First-principles data

According to r2SCAN, Ti₄GaAsN₂ in P6̄m2 has an atomic volume of 12.9 Å³ per atom.

According to r2SCAN, Zr₂Cr₃Fe in C2/m has an atomic volume of 16.2 Å³ per atom.